{"formula": "Cu3Au3Ta2Se8", "sg": "R3m, no. 160", "case": "element: Cu", "xc": "the filling of voids (r2SCAN)", "moles of Cu atoms taken up per mole of host formula units": 3}